{"compound": "YSc2Cu", "system": "(110) slab, film thickness ~8 Å, plane indexed on the ordered lattice", "method": "r²SCAN", "density of states within about 0.2 eV of the Fermi energy [states/eV per atom]": 1.240}
{"compound": "TiRhGe", "space_group": "P6_3/mmc", "system": "(10-10) surface plane, 11.2 Å thick layer", "method": "GGA-PBEsol", "density of states within about 0.2 eV of the Fermi energy [states/eV per atom]": 0.777}
{"compound": "SrPd2Si2", "space_group": "I4/mmm", "system": "(100) surface, 8.5 Å film", "method": "HSE", "density of states within about 0.2 eV of the Fermi energy [states/eV per atom]": 0.472}
{"compound": "La4Pd2Sn5", "space_group": "C2/m", "system": "(110) surface plane, 12.9 Å thick layer", "method": "vdW-DF-C09", "density of states within about 0.2 eV of the Fermi energy [states/eV per atom]": 0.703}
{"compound": "SrLa4", "space_group": "I4/mmm", "method": "GGA-PBEsol", "density of states within about 0.2 eV of the Fermi energy [states/eV per atom]": 1.529, "modulus of rigidity (Hill average) [GPa]": 14.96, "polycrystalline Young's modulus (Hill) [GPa]": 36.61, "C11 [GPa]": 48.17, "C12 [GPa]": 0.23, "C13 [GPa]": 16.08}
{"compound": "CsCo2S2", "space_group": "I4/mmm", "system": "(100) surface plane, 7.4 Å thick layer", "method": "r²SCAN", "density of states within about 0.2 eV of the Fermi energy [states/eV per atom]": 0.480, "spin polarisation in the vicinity of the Fermi level [%]": -19.15, "highest spin magnetic moment among all atomic sites [μB]": 1.681}
{"compound": "ScGeTe3", "space_group": "P21/m", "method": "TM", "density of states within about 0.2 eV of the Fermi energy [states/eV per atom]": 0.409}
{"compound": "ScV2Ga4", "space_group": "I4/mmm", "method": "HSE", "density of states within about 0.2 eV of the Fermi energy [states/eV per atom]": 0.334}